[r2SCAN] monoclinic potassium lutetium double phosphate (space group P2_1/m): formation energy = -2.81 eV per atom
[r2SCAN] rhombohedral Co3FeHf2 (space group R-3m): unscreened plasma energy of free electrons = 3.30 eV, least unscreened plasma energy over polarisations = 3.22 eV, lowest plasmon = 18.05 eV, plasmonic quality −ε1/ε2 at 633 nm = 0.01, sunlight absorbed by an opaque piece = 40 %, daylight through a 10 nm film = 15 %